Calculations on a (112)-oriented Sc2Ba3O5S surface [P4/mmm, no. 123] (Sc-terminated, with Ba beneath) with DFT (r2SCAN) yield an empty surface state depth below E_C of 1.43 eV and a tensile surface stress τ averaged over in-plane directions of -0.3 N/m.